compound & system & functional & remark & largest barrier from a minimum on the path itself [eV] \\
\hline
bare Cu(111) & reaction CH3O3S* → CH3O2S* + O* at a full inhibitor layer of methanesulfonic acid (bound by MeSO3H → CH3SO3* + ½ H2; 5.4 per nm²), 1.48 nm² cell & r²SCAN+rVV10 & this method missed its lab check on layers' densities and losses; other bonds change too & 1.83 \\
Si(100)-(2×1), with one H on each dimer atom & reaction Si-H* + MoO2Cl2 → Si-MoO2Cl* + HCl (with one of its O inserted into a bond of the surface), 1.18 nm² cell & HSE06-D3(BJ)//r²SCAN+rVV10 with a ωB97M-V cluster correction & r2SCAN+rVV10 missed its lab check on barriers; a spin crossing wasn't calculated; a structure isn't fully relaxed; other bonds change too; the saddle may be that of another motion & 0.85 \\